Computed values

LDA run on C4H9PO4S (Pc) finished: average electron effective mass = 2.99 m_0